## spinel CoCr₂O₄ (Fd-3m)
HSEsol results
ΔEf: -2.2 eV atom⁻¹
observed: formation enthalpy -1437.5 kJ/mol (298.15 K)

## V₄O₇ (P-1)
rVV10 results
ΔEf: -2.5 eV atom⁻¹
observed: formation enthalpy -631 kcal/mol (298 K)

## C15 HoRh₂
optB86b-vdW results
ΔEf: -0.8 eV atom⁻¹

## α-LiBO₂
PBE results
ΔEf: -2.4 eV atom⁻¹
observed: formation enthalpy -246 kcal/mol (polycrystal, 298 K, solution calorimetry)